DFT results

## pre-reactive complex for the protonolysis reaction Hf(CH₃O)₂Cl₂ + CH₃OH → Hf(CH₃O)₃Cl + HCl in the gas phase, 2S+1 = 1
ωB97M-V//ωB97X-D3(BJ) results
remark: not checked against measurements
enthalpy at 298 K relative to the separated reactants: -71.7 kJ/mol